Crystal	System	Theory	Remark	Average inclination of the tails to the substrate normal [deg]
clean NiAl(110) surface	ordered monolayer of the carboxylic acid C7HF5O2 (R-COOH → RCOO* + ½ H2, R = pentafluorophenyl), 3.46 molecules per nm², 2 per cell	rev-vdW-DF2	this kind of calculation missed its lab check; such tilts were far too large	11
pristine Ir(111)	ordered monolayer of the sulfonic acid C18H38O3S (R-SO3H → RSO3* + ½ H2, R = octadecyl), 4.49 molecules per nm², 2 per cell	rev-vdW-DF2	this kind of calculation missed its lab check; such tilts were far too large	39.5
clean AlN(101̄0) surface	ordered monolayer of the amine C18H39N (R-NH2 → RNH2*, R = octadecyl), 4.32 molecules per nm², 2 per cell	rev-vdW-DF2	this kind of calculation missed its lab check; such tilts were far too large; protons moved, so the layer isn't quite the equation's product	43
clean RuAl(110) surface	ordered monolayer of the phosphonic acid C7H9O3P (R-PO(OH)2 → RPO3H* + ½ H2, R = benzyl), 3.99 molecules per nm², 2 per cell	rev-vdW-DF2	this kind of calculation missed its lab check; r2SCAN+rVV10's magnetism here may be an artefact; such tilts were far too large	33
pristine Rh(111)	ordered monolayer of the alkyne C12H5F17 (R-C≡CH → RCC* + ½ H2, R = 1H,1H,2H,2H-perfluorodecyl), 3.22 molecules per nm², 2 per cell	rev-vdW-DF2	this kind of calculation missed its lab check; such tilts were far too large	33.5
bare CoSi2(111), ending in a Si-Co-Si trilayer	ordered monolayer of the thiol C6H6S (R-SH → RS* + ½ H2, R = phenyl), 4.1 molecules per nm², 2 per cell	rev-vdW-DF2	this kind of calculation missed its lab check; such tilts were far too large	36
bare β-Ga₂O₃(010)	ordered monolayer of the sulfonic acid C8H18O3S (R-SO3H → RSO3* + H*, R = octyl, H* on a surface anion), 4.37 molecules per nm², 3 per cell	rev-vdW-DF2	this kind of calculation missed its lab check; such tilts were far too large	35
pristine Ta(110)	ordered monolayer of the thiol C6H5F9S (R-SH → RS* + ½ H2, R = 1H,1H,2H,2H-perfluorohexyl), 3.72 molecules per nm², 2 per cell	rev-vdW-DF2	this kind of calculation missed its lab check; such tilts were far too large	35